First-principles data

HSE06 run on SSe₃Sn₄ in Cm (remark: doubtful: it includes the strain energy of another functional's geometry) finished: mixing energy relative to SnS and SnSe in the P21/m structure = 1.295 meV/atom
LAK run on SSeSn₂ in Pm (remark: doubtful: it includes the strain energy of another functional's geometry) finished: mixing energy relative to SnS and SnSe in the P21/m structure = 5.23 meV/atom
LAK run on S₃SeSn₄ in Cm (remark: doubtful: it includes the strain energy of another functional's geometry) finished: mixing energy relative to SnS and SnSe in the P21/m structure = 0.917 meV/atom